We ran HSE06 ΔSCF on r2SCAN+rVV10 geometries on a surface Hf atom (bonded to 6 O, and to Cl of the adsorbate; 1.1 Å below the adsorbate-free surface's top heavy atom) beside reacted AlCl3 (split into AlCl2 (on Hf and O) and Cl (on Hf)) on bare monoclinic HfO2(001) (coverage 0.95 per nm²) (remark: its lab check passed, but had no case like this; the surface is metastable, as it has a lower form; other products may be lower; less sure for a transition metal in a compound) and found that its core-level Hf 4f7/2 binding-energy shift (relative to the substrate's own line) is 0.14 eV.